DFT results

Crystal  Space group  Method  Remark  Bulk over shear modulus  Longitudinal sound speed [km/s]  Transverse sound speed [km/s]  Mean sound speed [km/s]  Debye temperature [K]  Minimum lattice thermal conductivity [W/(m K)]
Ti4Ga2AlGe5  I-4m2  r²SCAN  metallic, and in good metals electrons carry most of the heat  1.38  6.07  3.68  4.07  482  1.2
Mg5Ag6Ge  Immm  r²SCAN  metallic, and in good metals electrons carry most of the heat  3.27  3.97  1.85  2.08  237  0.62
Ba2Sb2O7  Imma  r²SCAN  -  1.82  6.13  3.45  3.84  465  1.2
Y6Rh2AuTe3  C2/m  r2SCAN+rVV10  metallic, and in good metals electrons carry most of the heat  2.25  4.00  2.11  2.36  235  0.51
ordered Ba0.25Sr0.75  P4/mmm  r²SCAN  metallic, and in good metals electrons carry most of the heat  1.57  2.63  1.54  1.71  132  0.21
Sc4Rh2PdZn  R-3m  r²SCAN  metallic, and in good metals electrons carry most of the heat  2.74  5.23  2.59  2.91  335  0.87
GdNiP  P63/mmc  r²SCAN  metallic, and in good metals electrons carry most of the heat  1.96  5.21  2.87  3.20  369  0.91
Sr2MgGa2As4  C2/m  r²SCAN  -  1.92  4.18  2.32  2.58  266  0.59
Bi4Se2S  R-3m  r2SCAN+rVV10  metallic, and in good metals electrons carry most of the heat  1.97  2.79  1.53  1.71  164  0.34
Sr4NiRuO8  Cmmm  r2SCAN+U  -  1.96  6.15  3.39  3.77  473  1.3
AgCd2AlO4  I-42m  r²SCAN  -  5.37  4.78  1.85  2.10  257  0.80
LiBeBO3  P-1  r²SCAN  -  1.93  8.46  4.69  5.22  764  2.4
TlV2Cl8  C2/m  r2SCAN+U+rVV10  metallic, and in good metals electrons carry most of the heat  2.79  2.55  1.25  1.41  136  0.30
K2CuNbS4  Fddd  r2SCAN+rVV10  -  2.10  3.72  2.01  2.24  226  0.50
AgSnTeSe  R-3m  r2SCAN+rVV10  metallic, and in good metals electrons carry most of the heat  2.57  2.97  1.50  1.69  168  0.37
GaCrS3  C2/c  r²SCAN  -  1.81  6.18  3.49  3.88  434  1.0